Computed values

Calculations on Ti2Mo2Se5Te3 (space group P3m1) (at the lattice parameters of W2Mo2Se5Te3) with N12-SX yield a calculated energy gap of 0.00 eV.
Calculations on Al3Ga2Sb2As3 (space group Cm) (biaxial ε∥ = -1%, (001) plane) with DFT (PBEsol) yield a calculated energy gap of 0.83 eV.